Task: estimate the r²SCAN result for a N substitutional on O (NO) in antiperovskite Ba3SnO in Pm-3m, cubic (1 of 8 replaced).
Answer: theoretical E_LUMO − E_HOMO 0.000 eV

Q: What does HSE06 give for the (1 0 0) face of Zr3Al2 in P42/mnm, tetragonal (thickness t = 7.6 Å)?
A: The work function is 3.6 eV.

Q: What does PET-OMat-S (machine-learned potential) give for the (11-20) surface of AgSn2Sb in R-3m (8.4 Å film)?
A: The surface formation energy is 0.3 J/m2.

Q: What does HSE06+D3(BJ) give for a Cl substitutional on S (ClS) (site 1 of 8) in Hf2ZrNbS8 in P3m1, trigonal (1 of 32 replaced)?
A: The D(E) averaged from about 0.4 eV below to about 0.4 eV above EF is 0.254 states/eV per atom.

Q: What does r²SCAN give for Co3Si in I4/mmm, tetragonal?
A: The D(E) averaged from about 0.2 eV below to about 0.2 eV above EF is 1.066 states/eV per atom, the average Fermi velocity is 2.398 10⁵ m/s, the spin polarisation near the Fermi level is -69.27 % and the largest local magnetic moment (spin contribution) is 1.596 μB.

Q: What does rVV10 give for a 2D sheet of ZrPt2S2Se4 in Cm, monoclinic (4L)?
A: The effective mass of electrons is 0.45 m0.

Q: What does r²SCAN give for the (11-20) face of Hf4GaSnN2 in P-6m2, hexagonal (thickness t = 6.4 Å)?
A: The work function is 3.7 eV.

Q: What does r2SCAN+SOC give for Pt substituting for Ga in Nb2GaC MAX phase in P63/mmc (1 in 8) (remark: doubtful)?
A: The substitution energy is 0.1 eV.